Calculated properties

formula	system	functional	remark	nearest-neighbour C_ads–Ru_surf distance [angstrom]	nearest-neighbour O_ads–Ru_surf distance [angstrom]	intramolecular C–H bond length of the adsorbed species [angstrom]	intramolecular C–O bond length of the adsorbed species [angstrom]	intramolecular O–H bond length of the adsorbed species [angstrom]
CHOH adsorbed on Ru(0001) precovered with 1.3 dmbd per nm²	1.59 nm² cell, dmbd: 2,3-dimethylbutadiene	rev-vdW-DF2	an adsorbed state may be short-lived	2.06	2.22	1.10	1.49	0.98